DFT results

freestanding (001)-oriented ZrO2 thin film 6 cation layers thick, cut from the ferroelectric orthorhombic Pca2_1 phase, c polar, 53 Å² 1×2 cell, 2 × (OH⁻ on the P+ surface, H⁺ on the P− surface), 2 Y replacing Zr in the outermost cation layer at P+, 1 oxygen vacancy per cell by one-shot HSE06 on r²SCAN+rVV10 orbitals and geometries (remark: the same calculation in r2SCAN+rVV10 missed its lab check; includes a lasting rearrangement of the host; the doped film is only metastable with the dopants in the middle; includes a rearrangement of a face with the dopants in the middle) → segregation energy from the film's middle (negative if favorable) -0.100 eV per Y
a free-standing (-111) film of 6 cation layers cut from monoclinic (P21/c) Hf0.5Zr0.5O2, Hf and Zr in alternate planes, bare, doped with 1 Y for Hf and 1 interstitial H per 44 Å² cell, dopants in the outermost cation layer by r²SCAN+rVV10 (remark: this method missed its lab check) → segregation energy from the film's middle (negative if favorable) -1.737 eV per Y